Computed values

hexagonal AlTi$_{2}$HfB$_{8}$ (space group P6/mmm), spin-orbit: if heavy | Ziman's formula (on r²SCAN's electron-phonon coupling, with PBEsol's spin-orbit correction) | temperature coefficient of the phonon-limited resistivity at 300 K (r2SCAN, with any spin-orbit correction): 0.532 % per K
tetragonal WZr$_{2}$N$_{2}$ (space group P4/nmm), spin-orbit: if heavy | Ziman's formula (on r²SCAN's electron-phonon coupling, with PBEsol's spin-orbit correction) | temperature coefficient of the phonon-limited resistivity at 300 K (r2SCAN, with any spin-orbit correction): 0.429 % per K
trigonal ZrHfScN$_{3}$ (space group P3m1), spin-orbit: if heavy | Ziman's formula (on r²SCAN's electron-phonon coupling, with PBEsol's spin-orbit correction) | temperature coefficient of the phonon-limited resistivity at 300 K (r2SCAN, with any spin-orbit correction): 0.441 % per K
hexagonal HfN (space group P6$_{3}$/mmc), spin-orbit: if heavy | Ziman's formula (on r²SCAN's electron-phonon coupling, with PBEsol's spin-orbit correction) | temperature coefficient of the phonon-limited resistivity at 300 K (r2SCAN, with any spin-orbit correction): 0.437 % per K
trigonal Hf$_{2}$N (space group P$\bar{3}$m1), spin-orbit: if heavy | Ziman's formula (on r²SCAN's electron-phonon coupling, with PBEsol's spin-orbit correction) | temperature coefficient of the phonon-limited resistivity at 300 K (r2SCAN, with any spin-orbit correction): 0.390 % per K
BiSc5Se4 (space group Immm) | Ziman's formula (on r²SCAN's electron-phonon coupling, with PBEsol's spin-orbit correction) | temperature coefficient of the phonon-limited resistivity at 300 K (r2SCAN, with any spin-orbit correction): 0.344 % per K
tetragonal Zn$_{2}$KSb$_{2}$ (space group I4/mmm), spin-orbit: if heavy | Ziman's formula (on r²SCAN's electron-phonon coupling, with PBEsol's spin-orbit correction) | temperature coefficient of the phonon-limited resistivity at 300 K (r2SCAN, with any spin-orbit correction): 0.340 % per K
Ta2ZnAl5 (space group P4/mmm), spin-orbit: if heavy | Ziman's formula (on r²SCAN's electron-phonon coupling, with PBEsol's spin-orbit correction) | temperature coefficient of the phonon-limited resistivity at 300 K (r2SCAN, with any spin-orbit correction): 0.391 % per K